Calculated properties

| Formula | Space group | Case | Functional | Remark | Result |
|---|---|---|---|---|---|
| monoclinic HfO2 | - | (F_O–F_i) defect complex, charge -1, spin 1/2, on the O site with 3 Hf at a mean 2.08 Å, about C1 symmetry, nucleus: O with 4 Hf at 2.12 to 2.30 Å, 2.12 Å from the atom with the most spin | HSE06 | - | isotropic ¹⁷O hyperfine coupling a -2.89 MHz; axial ¹⁷O hyperfine coupling b (A∥ = a + 2b) -5.57 MHz; quadrupole coupling eQVzz/h of ¹⁷O 0.29 MHz; field-gradient asymmetry η 0.63; net spin on the atom (in its Voronoi cell) 0.078 electrons; net p spin on the atom (in its PAW sphere) 0.016 electrons |
| α-quartz SiO2 | P3_221 | (F_i–H_i) defect complex, charge +1, spin 1/2, about C1 symmetry, nucleus: O with 2 Si at 1.62 Å, 2.86 Å from the atom with the most spin | DD-PBE0 on HSE06 geometries | HSE06, which gave the structure, may spread the hole too far | isotropic ¹⁷O hyperfine coupling a -4.17 MHz; axial ¹⁷O hyperfine coupling b (A∥ = a + 2b) -2.13 MHz; quadrupole coupling eQVzz/h of ¹⁷O -5.50 MHz; net spin on the atom (in its Voronoi cell) 0.010 electrons |
| sapphire (Al2O3) | - | (C_O–H_i) defect complex, charge 0, spin 1/2, about C1 symmetry, nucleus: O with 4 Al at 1.86 to 1.99 Å, 2.72 Å from the atom with the most spin | HSE06 | - | isotropic ¹⁷O hyperfine coupling a -13.2 MHz; axial ¹⁷O hyperfine coupling b (A∥ = a + 2b) -5.92 MHz; quadrupole coupling eQVzz/h of ¹⁷O 2.50 MHz; field-gradient asymmetry η 0.30; net spin on the atom (in its Voronoi cell) 0.035 electrons; net s spin on the atom (in its PAW sphere) 0.002 electrons |